DFT (r2SCAN) gives tetragonal AlYCaO4 (#107) a mean Bader charge on calcium atoms of 1.57 e, a mean Bader charge on yttrium atoms of 2.21 e, a mean Bader charge on aluminum atoms of 2.59 e and a mean Bader charge on oxygen atoms of -1.59 e.
DFT (r2SCAN) gives Mn2PuS4 (Cmcm) a Mn–S nearest-neighbor distance of 2.43 Å and a Pu–S nearest-neighbor distance of 2.76 Å.